amorphous InGaZnO4 of low density (5.53 g/cm³), In atom (bonded to 5 O; to 6 O without the defect; 2.52 Å from the defect) at an O vacancy (charge 0; the missing O was bonded to 4 In; nearest metals In at 2.0 Å, In at 2.1 Å, In at 2.5 Å, In at 2.5 Å and Ga at 3.5 Å) by HSE06 on r2SCAN geometries (remark: such values missed their lab check, which had only other elements; a learned potential made the glass) -> quadrupole coupling constant C_Q of ¹¹⁵In 251 MHz